* Zn2AuBa (R3m): DFT-r2SCAN real part ε_1 of the complex permittivity for 633 nm light -9.7, imaginary part of the dielectric function at 633 nm 10
* AgNd3SiS7 (P63): DFT-HSE06 (remark: 4f levels left out) calculated smallest direct gap 2.79 eV
* CuMnMg14 (P-6m2): DFT-r2SCAN heat of formation 0.04 eV atom⁻¹
* NbHf5N6 (C2/m): DFT-r2SCAN real part ε_1 of the complex permittivity for 633 nm light -21, imaginary part of the dielectric function at 633 nm 9.4
* SnPt6Ba2As (C2/m): DFT-r2SCAN DOS(E_F) (with SOC) 0.37 per eV per atom
* La2Rh4Ge3Bi (P-4m2): DFT-r2SCAN DOS(E_F) (with SOC) 0.47 per eV per atom
* NiZnMg14O16 (Pmmm): r2SCAN+U highest spin moment in any atom-centred sphere 1.67 μ_B
* In3CuSe5 (P1): r2SCAN+rVV10 energy above the ground-state hull 4 meV per atom, cohesive energy 3.45 eV atom⁻¹, volumetric mass density 5.55 g/cc
* AlNi7Sb2P2 (I4/mmm), Mössbauer hyperfine parameters of 121Sb: DFT-r2SCAN Sb isomer shift relative to InSb -0.66 mm/s, signed quadrupole coupling constant (QCC) of Sb -2.21 mm/s, principal EFG component V_zz at the Sb site 5.03 ×10²¹ V/m², asymmetry parameter of the electric field gradient at Sb 0.00
* TmPm3S6 (R-3): DFT-HSE06 (remark: 4f levels left out) calculated bandgap 3.55 eV
* MgTl3Rb3Br8 (R-3m): r2SCAN+rVV10 in-plane (ab) electron effective mass 0.47 m_0, electron effective mass along c 0.81 m_0
* PtSeS (R-3m): r2SCAN+rVV10 principal EFG component V_zz at the Se site -8.54 ×10²¹ V/m², asymmetry parameter of the electric field gradient at Se 0.00, principal EFG component V_zz at the S site -6.08 ×10²¹ V/m², asymmetry parameter of the electric field gradient at S 0.00, abs(C_Q) for S 10.2 MHz, frequency of the uppermost S NQR line 5.10 MHz
* IrNi2Sb (P4/mmm): DFT-r2SCAN real part ε_1 of the complex permittivity for 633 nm light 1.6, imaginary part of the dielectric function at 633 nm 34
* CuPd3Ni2 (P4/mmm): DFT-r2SCAN mean atomic volume 13.0 Å^3/atom
* Pt4HfMg3 (Pmma): DFT-r2SCAN calculated E_g^SOC 0.00 eV
* GaFe8Ta3 (P3m1): DFT-r2SCAN number of 4p electrons per gallium atom in filled states 2.7, occupied Ga 4p band center relative to the Fermi level -3.80 eV
* Ca3PN (Pnma): DFT-r2SCAN mean Bader charge on calcium atoms 1.40 e, mean Bader charge on phosphorus atoms -2.14 e, mean Bader charge on nitrogen atoms -2.06 e
* C14H8I2N4 (P21/c): r2SCAN+rVV10 principal EFG component V_zz at the I site 136 ×10²¹ V/m², asymmetry parameter of the electric field gradient at I 0.03, abs(C_Q) for I 2261 MHz, frequency of the uppermost I NQR line 678 MHz
* double perovskite DySr2SbO6, Mössbauer hyperfine parameters of 121Sb: DFT-r2SCAN Sb isomer shift relative to InSb 8.38 mm/s, signed quadrupole coupling constant (QCC) of Sb -0.36 mm/s, principal EFG component V_zz at the Sb site 0.82 ×10²¹ V/m², asymmetry parameter of the electric field gradient at Sb 0.90
* Zn9Y3Ge2 (Immm): DFT-r2SCAN ⟨V_Bader⟩(Y) 16.0 Å^3, ⟨V_Bader⟩(Zn) 17.5 Å^3, ⟨V_Bader⟩(Ge) 21.8 Å^3
* FrPtSb (P21/c): r2SCAN+rVV10 calculated bandgap 0.00 eV
* Rh3TiHf4 (Pmmm): DFT-r2SCAN resistivity–mean free path product along the worst axis 19.5 ×10⁻¹⁶ Ω m²
* Mo3W4Nb4 (C2/m): DFT-r2SCAN bulk modulus K 252 GPa
* CdCaCsI5 (C2/c): r2SCAN+rVV10 principal EFG component V_zz at the Cs site 5.53 ×10²¹ V/m², asymmetry parameter of the electric field gradient at Cs 0.19, abs(C_Q) for Cs 0.458 MHz, frequency of the uppermost Cs NQR line 0.098 MHz, principal EFG component V_zz at the Ca site -2.19 ×10²¹ V/m², asymmetry parameter of the electric field gradient at Ca 0.32